orthorhombic BaMo₂N₄ (space group Cmc2₁, no. 36), no spin by DFT (r2SCAN) → average volume per atom 14.2 Å3/atom
orthorhombic V₂CrTcNiAlB₄ (space group Pmm2, no. 25) by DFT (r2SCAN) → average volume per atom 9.6 Å3/atom
rhombohedral Ca₂Pd₂Te (space group R3̄m, no. 166) by DFT (r2SCAN) → average volume per atom 25.6 Å3/atom
cubic NaBaTaReO₆ (space group F4̄3m, no. 216) by DFT-PBEsol → average volume per atom 12.5 Å3/atom
tetragonal ordered CrSn₀.₅Ge₀.₅ (space group I4/mmm, no. 139) by DFT (r2SCAN) → average volume per atom 17.8 Å3/atom
Fe2Ti4N3 (space group P4/mmm) by DFT-PBEsol → average volume per atom 10.2 Å3/atom
tetragonal ordered Mg₀.₁₂₅Hg₀.₈₇₅Te (space group P4̄m2, no. 115) by r²SCAN+rVV10 → average volume per atom 34.6 Å3/atom
orthorhombic Nb₂MnCoSi₂ (space group Pmc2₁, no. 26) by DFT (r2SCAN) → average volume per atom 13.8 Å3/atom
Fe2CuAuP2 (space group Cm) by r²SCAN+rVV10 → average volume per atom 12.7 Å3/atom
ZrTi3Nb2Mn12 (space group P-62m) by DFT (r2SCAN) → average volume per atom 14.8 Å3/atom
tetragonal YNb₃C₃ (space group P4₂/mnm, no. 136) by DFT (r2SCAN) → average volume per atom 14.2 Å3/atom
Li2HgSnSe4 (space group Pmn21) by r²SCAN+rVV10 → average volume per atom 25.9 Å3/atom